Simulation summary

RuCoPbO6 (P312, #149) (at 8 GPa) was studied in LDA (remark: doubtful), where its volume equals 10.7 Å³/atom.

BaHgBiH (P4/nmm, #129) was studied in r2SCAN, where its volume equals 26.2 Å³/atom.